Calculated properties

| crystal | space group | functional | avg. NN distance at the Zr site (10 neighbors) [Å] |
|---|---|---|---|
| monoclinic Ge2 Ni1 Si2 Zr1 | C2 | GGA-PBEsol | 2.757 |
| monoclinic Si5 W3 Zr1 | Cm | r²SCAN | 2.813 |